Computed values

We ran RPBE//r2SCAN+rVV10 on the etch step (*Si)SiCl3 + Cl2(g) → *SiCl + SiCl4(g) (Cl2 breaking the last Si-Si back bond) on H-terminated Si(111) with one H per top-layer Si atom (1.15 nm² surface cell) (remark: r2SCAN+rVV10 missed its lab check on barriers; a lower path may exist) and found that its activation energy from the adsorbed state is 1.14 eV, its transition-state energy vs. reactants at infinite separation is 1.37 eV, its reverse barrier height referenced to the adsorbed products is 4.71 eV and its effective barrier including desorption, defined as the largest rise from any state to a later state is 1.37 eV.
We ran rev-vdW-DF2//r2SCAN+rVV10 on the reaction O-Mo(NtBu)2(NMe2)* + H2O + H2O → O-Mo(NtBu)2(OH)* + HNMe2 + H2O (co-reactant's ligand exchange; following O-H* + Mo(NtBu)2(NMe2)2 → O-Mo(NtBu)2(NMe2)* + HNMe2; the grafted Mo is bonded to one O of the surface) on α-cristobalite SiO2(101) with 4.9 single silanols per nm² (1.63 nm² cell) (remark: r2SCAN+rVV10 missed its lab check on barriers) and found that its activation energy from the adsorbed state is 0.03 eV, its saddle-point energy relative to the separated reactants is -0.60 eV, its Eb,rev referenced to the adsorbed products is 0.67 eV and its energetic span of the reaction path, desorption included (largest rise from any state to a later one) is 1.53 eV.